Calculated properties

reaction Ir(C2H4)2(acac)* → Ir(C2H4)2* + acac* on Ir(211) precovered with 1.6 acac per nm², 1.82 nm² cell, acac: acetylacetonate by harmonic transition-state theory on optB88-vdW//rev-vdW-DF2 (remark: the same calculation in rev-vdW-DF2 missed its lab check on clean surfaces' barriers; the layer has a lower arrangement that the search missed; the layer rearranges into a higher form than its reference, and a lower one may exist; the search may have missed a lower arrangement of the layer; DFT didn't follow the whole path; may be too fast, as any rise to the separated fragments isn't counted) -> log10 k_fwd (s⁻¹) at 200 °C 7.4, log10 k_fwd (s⁻¹) at 300 °C 8.0, log10 k_fwd (s⁻¹) at 400 °C 8.5, log10 of the reactive sticking coefficient at 300 °C, neglecting site blocking by the layer 0.0
a bilayer of α-In2Se3-type Al2Te3 (fourfold side down) midway between AbBcA BcCaB and AbBcA CaAbC stacking, sites lettered from the bottom, anions in capitals by optB86b-vdW (remark: not checked against measurements; rough, as the gap is nearly or fully closed; sensitive to the choice of valence shells) -> ΔE relative to AbBcA BcCaB stacking 25.26 meV per unit cell, interlayer distance between facing atomic planes 3.572 angstrom
InP, V_P-Si_In complex, charge 0, atom: Si with 3 P at 2.34 to 2.35 Å, part of the defect by r2SCAN meta-GGA (remark: the vacancy's electrons may be shared out unevenly) -> net Bader charge on Si in the ground state 0.97 e
adsorbate-free NiO(100), etch step CF3I(g) → CF3 (near the surface, with no covalent bond to it) + I (on 2 Ni) (CF3I breaking its C-I bond), 1.38 nm² surface cell by r2SCAN+rVV10 (remark: no Hubbard U) -> change in zero-point energy on adsorption, before reaction 0.01 eV
a-InGaZnO4 model prepared by cooling at 270 K/ps, O atom (bonded to 2 In and 1 Zn; 2.78 Å from the defect) at two interstitial H from a split H2 (charge 0; as one H on metal and a hydroxyl; the metals nearest to either H are Zn at 1.7 Å, In at 2.1 Å, Zn at 2.5 Å, Zn at 2.5 Å and In at 2.7 Å) by r2SCAN meta-GGA (remark: such values missed their lab check; a learned potential made the glass) -> ¹⁷O C_Q 4.69 MHz, electric field gradient asymmetry parameter 0.38
bixbyite Y2O3, N_O-Ca_Y complex, charge +2, spin 1, on the Y site with 6 O at a mean 2.28 Å, about C1 symmetry, nucleus: Y with 5 O at 2.13 to 2.28 Å and 1 N at 2.67 Å, 2.67 Å from the atom with the most spin by r2SCAN on HSE06 geometries (remark: the isotropic part lacks core polarization) -> ⁸⁹Y isotropic hyperfine coupling constant -2.98 MHz, ⁸⁹Y dipolar hyperfine coupling constant T (A∥ = A_iso + 2T) -1.23 MHz
step 1,3-cyclohexadiene* → cyclo[CH2CHCHCHCHCH]* + H* on Rh(111) bearing a precoverage of 3.0 PF3 per nm², 1.01 nm² cell, chd: 1,3-cyclohexadiene by rev-vdW-DF2 (remark: this method missed its lab check on clean surfaces' barriers; the saddle is mainly another motion than the bond's breaking; the clean surface's value is doubtful) -> ΔΔE_TS (covered − clean, each vs. gas phase) 0.16 eV
HfZrO4 in Pc, Ag_Hf center, net magnetization 2 μB (q = +1), 1 μB (q = 0), metastable geometry for q = 0 by r2SCAN meta-GGA (remark: the same atoms are lower as another defect; the spin is unsure; one charge would lose its carrier to a band; such values missed their lab check) -> effective phonon energy at charge +1, +1/0 configuration coordinate 21 meV, Franck–Condon relaxation energy in charge state 0 after a vertical transition from charge state +1 0.80 eV, Huang–Rhys S of the final charge state 0 after a vertical transition at the geometry of charge state +1 21, effective phonon energy at charge 0, +1/0 configuration coordinate 29 meV, emission bandwidth at 0 K for electron capture by a center of charge +1 0.47 eV
hexagonal WC in P-6m2, Ir_W center by r2SCAN meta-GGA -> Ir Bader charge 0.27 e, μ(Ir) 0 μB, V_rel -0.8 Å³, nearest Ir–C separation 2.21 angstrom, nearest Ir–W separation 2.84 angstrom
interstitial O near the interface of orthorhombic Hf0.5Zr0.5O2(100) on amorphous SiO2, 1.2 Å into the amorphous SiO2 from interface 1, bonded to 1 O + 1 Si at charge +2, bonded to 1 Hf + 1 Si at charge -2 by HSE06 hybrid DFT (remark: one site in one model; the defect moves or rebonds away from this site; its depth differs with its charge) -> M_tot (spin) for charge state +1 1 μB, d_min of the O atom (bond to O, q = +1) 1.322 angstrom, net atomic charge on the O atom from IAO population analysis, charge state +1 -0.16 e, Hirshfeld spin moment of the O atom carrying the most spin, charge state +1 0.69 μB
the reaction Si2H6* → SiH3SiH2* + H* on Ru/Si-terminated CsCl-type RuSi(110) precovered with 3.1 PF3 per nm², 0.97 nm² cell by rev-vdW-DF2 (remark: this method missed its lab check on clean surfaces' barriers; an adsorbate has partly split) -> reverse activation barrier from the separately adsorbed products 0.93 eV
β-Si3N4(0001) with 6.0 NH2 and 6.0 NH per nm², reaction N-SiH(NMe2)2* + N → N-SiH(NMe2)(NMeCH2)* + NH (hydrogen abstraction by a radical; following N-H* + SiH(NMe2)3 → N-SiH(NMe2)2* + HNMe2; the grafted Si is bonded to one NH of the surface), 1.50 nm² cell by RPBE//r2SCAN+rVV10 (remark: not checked against measurements) -> ΔE_rxn (separated reactants → separated products) 0.22 eV, relative energy of the adsorbed product state before desorption (separated reactants = 0) 0.15 eV, volatile by-product desorption energy 0.07 eV